At the an optimally tuned hybrid (PBE-based, with a spin-orbit correction) level, Rb3S4Ta [I-43m] shows a computed smallest vertical gap minus fundamental gap at the optimally tuned hybrid level of 0.00 eV.
At the an optimally tuned hybrid (PBE-based, with a spin-orbit correction) level, AuKLu2O4 [P-3m1] shows a computed smallest vertical gap minus fundamental gap at the optimally tuned hybrid level of 0.00 eV.
According to an optimally tuned hybrid (PBE-based), devitrite (Ca3Na2O16Si6) has a computed smallest vertical gap minus fundamental gap at the optimally tuned hybrid level of 0.21 eV, a tuned amount of Fock exchange in the short range of 37.9 % and a second central moment of the Wannier function used in the tuning procedure of 0.89 Å².
At the an optimally tuned hybrid (PBE-based, with a spin-orbit correction) level, Br2Cl2K2Pd [C2] shows a computed smallest vertical gap minus fundamental gap at the optimally tuned hybrid level of 0.03 eV.